Simulation summary

Crystal, Symmetry, Functional, Result
Nb₂TaAl, #123, DFT (PBEsol), incompressibility 176 GPa
SrCaHf2O6, P4/mmm, PBE0@PBE, calculated energy band gap 6.28 eV